First-principles data

At the r2SCAN+rVV10 level, the reaction N-Ta(NtBu)(NEt2)2* + N2H4 → N-Ta(NtBu)(NEt2)(NHNH2)* + HNEt2 (co-reactant's ligand exchange; following N-H* + Ta(NtBu)(NEt2)3 → N-Ta(NtBu)(NEt2)2* + HNEt2; the grafted Ta is bonded to one NH of the surface) on (0001) face of β-Si₃N₄ bearing 6.0 NH₂ and 6.0 NH per 100 Å² (cell area 1.50 nm²) shows a zero-point vibrational energy (ZPVE) correction to the barrier from the adsorbed state of -0.09 eV, a ΔZPE‡ relative to the separated reactants of -0.04 eV, a ZPE correction to E_ads (before reaction) of 0.05 eV and a reaction zero-point energy change ΔZPE (infinitely separated reactants to infinitely separated products) of 0.04 eV.